Simulation summary

cubic InAs(110) on orthorhombic GeS(100) by r2SCAN+rVV10 with HSE06 band edges => valence-band offset (InAs minus GeS) 0.01 eV, conduction-band offset (InAs minus GeS) -1.39 eV
H-terminated diamond(110) covered by VSb2 by DFT (r2SCAN) => interfacial energy -0.37 J/m2
H-terminated diamond(110) covered by WGe2 by r2SCAN with HSE06 band edges (remark: this method failed its lab check) => Schottky barrier height for electrons 4.93 eV, Schottky barrier height for holes 0.37 eV
Au(001) on Hf-ended SrHfO3(010) (orthorhombic perovskite structure) by r2SCAN+rVV10 with HSE06 band edges => Schottky barrier height for electrons 3.07 eV